| crystal | space group | system | functional | remark | result | expt. |
|---|---|---|---|---|---|---|
| BaMn<sub>2</sub>P<sub>2</sub> | I4/mmm, #139 | - | r²SCAN+rVV10 | - | formation energy -1.06 eV per atom | - |
| Ca2InS3 | I4/mmm | - | r²SCAN+rVV10, for the best-conducting or the mean polarisation | - | photon energy at which transitions between bands give an ε2 of 1 for the best-conducting or the mean polarisation 2.63 eV; energy of the lowest plasmon for the best-conducting or the mean polarisation 1.67 eV | - |
| Ag<sub>2</sub>IF·H<sub>2</sub>O | P2<sub>1</sub>, #4 | - | r²SCAN+rVV10 | - | hydrostatic piezoelectric coefficient 2.8 pC/N; least principal strain coefficient in a field along the polar axis -1.1 pC/N; largest piezoelectric shear coefficient 8.4 pC/N; largest coupling of a shear thickness vibration 0.7 % | - |
| LiCu<sub>2</sub>P | P-3m1, #164 | - | r²SCAN | - | volume 12.9 Å³ per atom | - |
| LuIrSi | Pnma | - | r²SCAN | - | formation energy -1.18 eV per atom | - |
| lead dibromide | P-3, #147 | - | r²SCAN | - | calculated band gap 2.89 eV | PbBr2 (Pnma): band gap = 4.23 eV (from exciton spectrum) |
| In2AsP3O12 | P63 | - | PBE0 | - | net magnetic moment 0.00 μB per atom | - |
| ScCN<sub>2</sub>H(CN<sub>2</sub>) | Cm, #8 | - | r²SCAN | - | static dielectric constant 9.4 | - |
| RaAcPt<sub>2</sub> | Pmn2<sub>1</sub>, #31 | - | r²SCAN | - | volume 29.8 Å³ per atom | - |
| Nb<sub>6</sub>AuCd | Pm-3, #200 | - | r²SCAN | the magnetic order is undecided | largest atomic moment 0.15 μB; magnetisation 0.13 T; size of the spin polarisation at Fermi level 0.0 %; lead of parallel spins over the best other order 1 meV per magnetic atom | - |
| NaCl-type thorium nitride | - | - | linear response in PBEsol | - | electron-phonon coupling λ 0.46 | - |
| TaSiSb | P4/nmm, #129 | element: Sb | PBEsol, harmonic | - | root-mean-square displacement of Sb along one axis at 298 K by PBEsol 0.061 Å | - |